Task: estimate the r2SCAN+U result for PdCoK2F6 (#225).
Answer: density ρ 4.10 g/cm^3 and decomposition energy (negative if stable) 7 meV per atom

Task: estimate the r2SCAN+rVV10 result for H2TeO4 (#4).
Answer: density ρ 4.96 g/cm^3, decomposition energy (negative if stable) 6 meV per atom and cohesive energy of the solid 3.70 eV atom⁻¹

Task: estimate the r2SCAN+U result for V8O9 (#2).
Answer: density ρ 5.26 g/cm^3

When GaTeI (phase not stated) is measured, the density is 4.75 g/cm³.
Q: What does r2SCAN+rVV10 give for GaTeI (P3m1)?
A: The density ρ is 5.16 g/cm^3, the decomposition energy (negative if stable) is 19 meV per atom and the cohesive energy of the solid is 2.80 eV atom⁻¹.